Computed values

Q: What does PBE0-D3(BJ) give for the gas-phase reaction Ti(C5Me5)(OH)3 → Ti(C5Me5)(OH)2 + OH (remark: not checked against measurements)?
A: The BDE at 298 K is 395.4 kJ mol⁻¹ and the ΔS_rxn at 298 K and 1 bar is 174 J/(mol K).

Task: estimate the DFT (PBEsol) result for CaRh2P2 (I4/mmm, #139) (relaxed using the r2SCAN functional).
Answer: average carrier speed at the Fermi level 3.64 ×10⁵ m/s

Task: estimate the r2SCAN meta-GGA result for an unsupported (111) film with a thickness of 3.91 nm, made of Al (Fm-3m, #225) (17-atomic-layer-thick film).
Answer: DOS at E_F 0.362 states/(eV atom)

Q: What does r2SCAN meta-GGA give for an O atom (bonded to 2 In and 1 Ga at 1.90 to 2.25 Å) in amorphous multicomponent oxide with In, Ga and Zn cations in a mole ratio of 1:2:1 (pristine structure from quench run 3) (remark: such values missed their lab check; a learned potential made the glass)?
A: The ¹⁷O quadrupolar coupling constant C_Q is 4.81 MHz and the asymmetry parameter η of the electric field gradient tensor is 0.37.

Q: What does RPBE on PBEsol geometries give for substitutional Zn (Nb site) at the 1/2⟨111⟩ dislocation of edge character in Nb (Im-3m, #229) (dislocation with b = 1/2⟨111⟩ lying along ⟨112⟩ in the (110) slip plane, defect–image distance 8.0 Å along the line) (remark: the same calculation in r2SCAN missed its lab check in other metals)?
A: The defect–dislocation interaction energy, with attraction counted as positive is 0.39 eV.

Task: estimate the harmonic transition-state theory on rev-vdW-DF2 result for scission of CH2CHC* into CHCHC* and H* on the (011) face of PtSi terminated by Si (axes b < a < c) (remark: this method missed its lab check on barriers).
Answer: log10 of the forward rate constant in s⁻¹ at 200 °C -1.3, log10 of the forward rate constant in s⁻¹ at 300 °C 1.2, log10 of the forward rate constant in s⁻¹ at 400 °C 2.9 and 300 °C reverse rate constant per site at unit coverages, log10(k/s⁻¹) 4.6

Task: estimate the RPBE ΔSCF on r2SCAN+rVV10 geometries result for a surface Mo atom (bonded to 10 Mo, and to Cl and Si of the adsorbate; 0.1 Å above the adsorbate-free surface's top heavy atom) beside intact adsorbed SiH2Cl2 on bare Mo(110) (coverage 0.89 per nm²) (remark: its lab check passed, but had no case like this; at best metastable, as a reacted form is lower).
Answer: Mo 3d5/2 core-level binding energy (CLBE, Fermi-level reference, aligned to one measured peak) 227.78 eV and Mo 3d5/2 BE shift from the substrate signal -0.12 eV

Q: What does r2SCAN+rVV10//rev-vdW-DF2 give for the surface reaction CNH2_ads → NH2_ads + C_ads at the Al-terminated (110) surface of Al3Ti (remark: not checked against measurements)?
A: The reaction energy E_rxn, non-interacting separate adsorbates is -0.67 eV.